DFT results

Within DD-RSH-CAM, a Bi-for-Ga substitution in AlGa3P4 (P-43m) (atomically ordered alloy) is found to have a ZPL energy for hole capture by the 0 charge state of 1.23 eV, a lattice relaxation energy for hole capture by the 0 charge state of 0.15 eV, a mean phonon energy Eph for capture of a hole by the 0 charge state of 40 meV, a lower bound on the HR factor for hole capture at charge 0 of 3.7, a classical NMP hole-capture barrier (initial charge state 0) of 2.02 eV and a PL band maximum ħω_max for radiative capture of a VBM hole in charge state 0 of 1.08 eV.

An Au-for-Al substitution in AlAs8Ga7 (F-43m) (atomically ordered alloy) was studied in DD-RSH-CAM (remark: may be too deep), where its ZPL energy for hole capture by the -2 charge state equals 0.91 eV, its lattice relaxation energy for hole capture by the -2 charge state equals 0.12 eV, its mean phonon energy Eph for capture of a hole by the -2 charge state equals 24 meV, its lower bound on the HR factor for hole capture at charge -2 equals 4.8, its classical NMP hole-capture barrier (initial charge state -2) equals 1.37 eV and its PL band maximum ħω_max for radiative capture of a VBM hole in charge state -2 equals 0.80 eV.